DFT-PBEsol gives rhombohedral V2Mo3 [R-3m] a mean atomic volume of 14.3 Å3/atom.
EAM (force field) gives tetragonal WPd7 [I4/mmm] a mean atomic volume of 15.2 Å3/atom.